formula & case & functional & remark & result \\
\hline
reaction of the F⁻ anion with Si(GeH3)(OH)2–GeH3 (model compound for SiGe) that cleaves the Si–Ge linkage in water & associative attack at 1 molar etchant, with 4 more water molecules included explicitly & LC-ωPBE-D3(BJ)/SMD//B3LYP-D4 & this method missed its lab check & free energy of the pre-reaction complex with respect to the isolated reactants at 25 °C 13.9 kJ/mol; Gibbs free energy change at 25 °C from the separated reactants to transition state 1 (Si-F bond-forming step) 41.6 kJ/mol; G_rel of the 1st intermediate (adduct, T = 25 °C, referenced to separated reactants) 32.0 kJ/mol; relative free energy of TS2 at 25 °C (Si-Ge cleavage, separated reactants taken as zero) 47.9 kJ/mol; Gibbs free energy of the second intermediate (bond cleaved, new group on the central atom) relative to the separated reactants at 25 °C 25.8 kJ/mol; Gibbs free energy change at 25 °C from the isolated reactants to the third transition state (transfer of hydrogen) 32.6 kJ/mol \\
amorphous Ta2O5 with 4.7 OH per nm² & N atom (bonded to 2 C and Si, and to Ta of the surface) of intact adsorbed SiMe3(NMe2), coverage 0.79 per nm² & r²SCAN on r²SCAN+rVV10 geometries & one small patch, and a learned potential made the glass; the surface is metastable, as it has a lower form; at best metastable, as a reacted form is lower & initial-state Bader charge of N (no core hole) -1.48 e; Bader charge of N with the core hole (hole charge included) -1.31 e; increase in the adsorbate's Bader electron population with the core hole (an overestimate of the charge transfer) 0.16 \\
pristine (0001) facet of β-phase Si3N4 & N atom (bonded to 2 C and Zr, and to Si of the surface; one of 3 alike) of intact adsorbed Zr(NMe2)4, coverage 0.67 × 10¹⁴ cm⁻² & PBEsol ΔSCF on r²SCAN+rVV10 geometries & not checked against measurements; the surface is metastable, as it has a lower form; partly dissociated, with a bond stretched by over 18% & N 1s XPS chemical shift referenced to nitrogen bonded to 2 C and Zr in gaseous tetrakis(dimethylamido)zirconium(IV) 1.77 eV \\
gaseous GaH2(NH3) & name: amminedihydridogallium & binary-encounter-Bethe (BEB) theory on G0W0 levels//ωB97X-D3(BJ) & not checked against measurements & total EI cross section (8 eV) 0.350 Å²; total EI cross section (10 eV) 0.821 Å²; total EI cross section (12 eV) 1.49 Å²; total EI cross section (15 eV) 2.55 Å²; total EI cross section (20 eV) 4.13 Å²; total EI cross section (30 eV) 6.24 Å² \\